First-principles data

When the (010) surface of Sc7Pd2Se2 in #44 (terminated by ScSe2 over Sc) is calculated with r2SCAN, the electron work function is 3.62 eV. When the (011) surface of SbO2 in #52 (terminated by 0.5 O (out of 2 O) over half a layer of Sb, 1.5 O (out of 2 O) and Sb) is calculated with r2SCAN, the surface energy γ is 1.02 J/m2.